Calculated properties

According to r2SCAN, tetragonal ScTi₂InN (P4/mmm, #123) has a density of states within about 0.2 eV of the Fermi level of 0.882 states/eV per atom, a shear modulus (Hill average) of 60.84 GPa, a Young's modulus (Hill average) of 159.9 GPa, an elastic constant C11 of 210.2 GPa, an elastic constant C12 of 153.2 GPa and an elastic constant C13 of 85.51 GPa.